First-principles data

W2MoS3Se3 in Cm, monoclinic, 2D sheet, 2 layers by HSE06@PBE => calculated lowest direct band-gap energy E_dir 2.125 eV
Cs2ClBr in P4/mmm, neutral Br vacancy, 32-atom cell by PBEsol => net spin magnetization integrated over the cell 1.003 Bohr magnetons, maximum site-projected spin moment 0.011 Bohr magnetons